Formula, Case, Functional, Remark, Solute segregation energy to the lowest-energy site from a substitutional site in bulk Rh (negative if bound) [eV]
Ru at the Σ5 symmetric tilt grain boundary on the (310) plane with [001] tilt axis in fcc Rh, one solute atom per 0.91 nm², DFT-PBEsol, the same calculation in r2SCAN missed its lab check, -0.09